First-principles data

compound, symmetry, case, functional, result
ordered Hg₀.₅Zn₀.₅Te, No. 122, "temperature: 900, bands: hse06, carriers: holes, doping: 19", "AMSET without the carriers' screening of phonons (r²SCAN's bands fitted to HSE06's, with spin-orbit coupling)", "AMSET-calculated hole mobility μ_h at 900 K 19 cm² V⁻¹ s⁻¹; μ_h (AMSET, 900 K, second-best axis) 18 cm² V⁻¹ s⁻¹; POP share of the total hole scattering rate at 900 K (pure crystal) 92 %; hole POP scattering rate at 900 K (undoped crystal) 166.7 per ps; AMSET-calculated mobility at 900 K for a hole concentration of 10¹⁹ cm⁻³ 18 cm² V⁻¹ s⁻¹; AMSET-predicted p-type electrical conductivity at a carrier density of 10¹⁹ cm⁻³ and T = 900 K 28 S/cm"
In₄S₃, No. 12, "temperature: 900, bands: hse06, carriers: holes, doping: 19", "AMSET without the carriers' screening of phonons (r²SCAN's bands fitted to HSE06's, with spin-orbit coupling)", "AMSET-calculated hole mobility μ_h at 900 K 0.0 cm² V⁻¹ s⁻¹; μ_h (AMSET, 900 K, second-best axis) 0.0 cm² V⁻¹ s⁻¹; POP share of the total hole scattering rate at 900 K (pure crystal) 96 %; hole POP scattering rate at 900 K (undoped crystal) 1516.1 per ps; AMSET-calculated mobility at 900 K for a hole concentration of 10¹⁹ cm⁻³ 0.0 cm² V⁻¹ s⁻¹; AMSET-predicted p-type electrical conductivity at a carrier density of 10¹⁹ cm⁻³ and T = 900 K 0.00 S/cm"
Au₃CsS₂, No. 164, "temperature: 900, bands: hse06, carriers: holes, doping: 19", "AMSET without the carriers' screening of phonons (r²SCAN's bands fitted to HSE06's, with spin-orbit coupling)", "AMSET-calculated hole mobility μ_h at 900 K 3 cm² V⁻¹ s⁻¹; μ_h (AMSET, 900 K, second-best axis) 4 cm² V⁻¹ s⁻¹; POP share of the total hole scattering rate at 900 K (pure crystal) 87 %; hole POP scattering rate at 900 K (undoped crystal) 651.5 per ps; AMSET-calculated mobility at 900 K for a hole concentration of 10¹⁹ cm⁻³ 3 cm² V⁻¹ s⁻¹; AMSET-predicted p-type electrical conductivity at a carrier density of 10¹⁹ cm⁻³ and T = 900 K 5 S/cm"
Ba₂HgTe₃, No. 62, "temperature: 900, bands: hse06, carriers: holes, doping: 19", "AMSET without the carriers' screening of phonons (r²SCAN's bands fitted to HSE06's, with spin-orbit coupling)", "AMSET-calculated hole mobility μ_h at 900 K 2 cm² V⁻¹ s⁻¹; μ_h (AMSET, 900 K, second-best axis) 2 cm² V⁻¹ s⁻¹; POP share of the total hole scattering rate at 900 K (pure crystal) 99 %; hole POP scattering rate at 900 K (undoped crystal) 601.0 per ps; AMSET-calculated mobility at 900 K for a hole concentration of 10¹⁹ cm⁻³ 2 cm² V⁻¹ s⁻¹; AMSET-predicted p-type electrical conductivity at a carrier density of 10¹⁹ cm⁻³ and T = 900 K 3 S/cm"
SrGa2P2, P2/m, "temperature: 900, bands: hse06, carriers: holes, doping: 19", "AMSET without the carriers' screening of phonons (r²SCAN's bands fitted to HSE06's, with spin-orbit coupling)", "AMSET-calculated hole mobility μ_h at 900 K 21 cm² V⁻¹ s⁻¹; μ_h (AMSET, 900 K, second-best axis) 17 cm² V⁻¹ s⁻¹; POP share of the total hole scattering rate at 900 K (pure crystal) 96 %; hole POP scattering rate at 900 K (undoped crystal) 155.0 per ps; AMSET-calculated mobility at 900 K for a hole concentration of 10¹⁹ cm⁻³ 19 cm² V⁻¹ s⁻¹; AMSET-predicted p-type electrical conductivity at a carrier density of 10¹⁹ cm⁻³ and T = 900 K 30 S/cm"
YAgTe2, R3m, "temperature: 900, bands: hse06, carriers: holes, doping: 19", "AMSET without the carriers' screening of phonons (r²SCAN's bands fitted to HSE06's, with spin-orbit coupling)", "AMSET-calculated hole mobility μ_h at 900 K 22 cm² V⁻¹ s⁻¹; μ_h (AMSET, 900 K, second-best axis) 27 cm² V⁻¹ s⁻¹; POP share of the total hole scattering rate at 900 K (pure crystal) 97 %; hole POP scattering rate at 900 K (undoped crystal) 178.0 per ps; AMSET-calculated mobility at 900 K for a hole concentration of 10¹⁹ cm⁻³ 20 cm² V⁻¹ s⁻¹; AMSET-predicted p-type electrical conductivity at a carrier density of 10¹⁹ cm⁻³ and T = 900 K 32 S/cm"
CoLiSiTi, No. 216, "temperature: 900, bands: hse06, carriers: holes, doping: 19", "AMSET without the carriers' screening of phonons (r²SCAN's bands fitted to HSE06's, with spin-orbit coupling)", "AMSET-calculated hole mobility μ_h at 900 K 8 cm² V⁻¹ s⁻¹; μ_h (AMSET, 900 K, second-best axis) 8 cm² V⁻¹ s⁻¹; POP share of the total hole scattering rate at 900 K (pure crystal) 94 %; hole POP scattering rate at 900 K (undoped crystal) 138.3 per ps; AMSET-calculated mobility at 900 K for a hole concentration of 10¹⁹ cm⁻³ 7 cm² V⁻¹ s⁻¹; AMSET-predicted p-type electrical conductivity at a carrier density of 10¹⁹ cm⁻³ and T = 900 K 12 S/cm"
Li2Ti2CoIrSi2, I-42d, "temperature: 900, bands: hse06, carriers: holes, doping: 19", "AMSET without the carriers' screening of phonons (r²SCAN's bands fitted to HSE06's, with spin-orbit coupling)", "AMSET-calculated hole mobility μ_h at 900 K 5 cm² V⁻¹ s⁻¹; μ_h (AMSET, 900 K, second-best axis) 6 cm² V⁻¹ s⁻¹; POP share of the total hole scattering rate at 900 K (pure crystal) 96 %; hole POP scattering rate at 900 K (undoped crystal) 151.4 per ps; AMSET-calculated mobility at 900 K for a hole concentration of 10¹⁹ cm⁻³ 5 cm² V⁻¹ s⁻¹; AMSET-predicted p-type electrical conductivity at a carrier density of 10¹⁹ cm⁻³ and T = 900 K 7 S/cm"
LuCuZnAs2, P3m1, "temperature: 900, bands: hse06, carriers: holes, doping: 19", "AMSET without the carriers' screening of phonons (r²SCAN's bands fitted to HSE06's, with spin-orbit coupling)", "AMSET-calculated hole mobility μ_h at 900 K 77 cm² V⁻¹ s⁻¹; μ_h (AMSET, 900 K, second-best axis) 84 cm² V⁻¹ s⁻¹; POP share of the total hole scattering rate at 900 K (pure crystal) 97 %; hole POP scattering rate at 900 K (undoped crystal) 72.3 per ps; AMSET-calculated mobility at 900 K for a hole concentration of 10¹⁹ cm⁻³ 71 cm² V⁻¹ s⁻¹; AMSET-predicted p-type electrical conductivity at a carrier density of 10¹⁹ cm⁻³ and T = 900 K 144 S/cm"
HNa₃Te, No. 62, -, "AMSET without the carriers' screening of phonons (r²SCAN's bands fitted to HSE06's, with spin-orbit coupling)", "AMSET-calculated hole mobility μ_h at 900 K 0.0 cm² V⁻¹ s⁻¹; p-type PF_max (AMSET, 900 K) 1.2 μW/(cm K²); thermoelectric power from AMSET for 10¹⁹ holes/cm³ at 900 K 579 uV/K; peak p-type ZT at 900 K with an assumed lattice thermal conductivity 0.10; μ_h (AMSET, 900 K, second-best axis) 0.0 cm² V⁻¹ s⁻¹; hole POP scattering rate at 900 K (undoped crystal) 1481.9 per ps"
ordered Sn₀.₅Ge₀.₅Se₂, No. 91, "temperature: 900, bands: hse06, carriers: holes, doping: 19", "AMSET without the carriers' screening of phonons (r²SCAN's bands fitted to HSE06's, with spin-orbit coupling)", "AMSET-calculated hole mobility μ_h at 900 K 3 cm² V⁻¹ s⁻¹; μ_h (AMSET, 900 K, second-best axis) 3 cm² V⁻¹ s⁻¹; POP share of the total hole scattering rate at 900 K (pure crystal) 90 %; hole POP scattering rate at 900 K (undoped crystal) 337.4 per ps; AMSET-calculated mobility at 900 K for a hole concentration of 10¹⁹ cm⁻³ 3 cm² V⁻¹ s⁻¹; AMSET-predicted p-type electrical conductivity at a carrier density of 10¹⁹ cm⁻³ and T = 900 K 29 S/cm"
La3Cu3BiSb3, R3c, "temperature: 900, carriers: holes, doping: 19", "AMSET, without screening, in r²SCAN with spin-orbit coupling", "AMSET-calculated hole mobility μ_h at 900 K 31 cm² V⁻¹ s⁻¹; thermoelectric power from AMSET for 10¹⁹ holes/cm³ at 900 K -63 uV/K; p-type PF_max (AMSET, 900 K) 51.5 μW/(cm K²)"
Cu₂O₃Si, No. 36, -, "AMSET without the carriers' screening of phonons (r²SCAN's bands fitted to HSE06's, with spin-orbit coupling)", "AMSET-calculated hole mobility μ_h at 900 K 1 cm² V⁻¹ s⁻¹; p-type PF_max (AMSET, 900 K) 4.4 μW/(cm K²); thermoelectric power from AMSET for 10¹⁹ holes/cm³ at 900 K 627 uV/K; peak p-type ZT at 900 K with an assumed lattice thermal conductivity 0.35; μ_h (AMSET, 900 K, second-best axis) 0.0 cm² V⁻¹ s⁻¹; hole POP scattering rate at 900 K (undoped crystal) 755.5 per ps"
ordered Mg₀.₂₅Zn₀.₇₅Sb, No. 4, "temperature: 900, bands: hse06, carriers: holes, doping: 19", "AMSET without the carriers' screening of phonons (r²SCAN's bands fitted to HSE06's, with spin-orbit coupling)", "AMSET-calculated hole mobility μ_h at 900 K 77 cm² V⁻¹ s⁻¹; μ_h (AMSET, 900 K, second-best axis) 54 cm² V⁻¹ s⁻¹; POP share of the total hole scattering rate at 900 K (pure crystal) 95 %; hole POP scattering rate at 900 K (undoped crystal) 55.6 per ps; AMSET-calculated mobility at 900 K for a hole concentration of 10¹⁹ cm⁻³ 70 cm² V⁻¹ s⁻¹; AMSET-predicted p-type electrical conductivity at a carrier density of 10¹⁹ cm⁻³ and T = 900 K 114 S/cm"
LiMoO₂, No. 2, "temperature: 900, bands: hse06, carriers: holes, doping: 19", "AMSET without the carriers' screening of phonons (r²SCAN's bands fitted to HSE06's, with spin-orbit coupling)", "AMSET-calculated hole mobility μ_h at 900 K 1 cm² V⁻¹ s⁻¹; μ_h (AMSET, 900 K, second-best axis) 0.0 cm² V⁻¹ s⁻¹; POP share of the total hole scattering rate at 900 K (pure crystal) 94 %; hole POP scattering rate at 900 K (undoped crystal) 603.5 per ps; AMSET-calculated mobility at 900 K for a hole concentration of 10¹⁹ cm⁻³ 1 cm² V⁻¹ s⁻¹; AMSET-predicted p-type electrical conductivity at a carrier density of 10¹⁹ cm⁻³ and T = 900 K 1 S/cm"
RbGaP2, P21, "temperature: 900, bands: hse06, carriers: holes, doping: 19", "AMSET without the carriers' screening of phonons (r²SCAN's bands fitted to HSE06's, with spin-orbit coupling)", "AMSET-calculated hole mobility μ_h at 900 K 2 cm² V⁻¹ s⁻¹; μ_h (AMSET, 900 K, second-best axis) 2 cm² V⁻¹ s⁻¹; POP share of the total hole scattering rate at 900 K (pure crystal) 88 %; hole POP scattering rate at 900 K (undoped crystal) 441.4 per ps; AMSET-calculated mobility at 900 K for a hole concentration of 10¹⁹ cm⁻³ 2 cm² V⁻¹ s⁻¹; AMSET-predicted p-type electrical conductivity at a carrier density of 10¹⁹ cm⁻³ and T = 900 K 3 S/cm"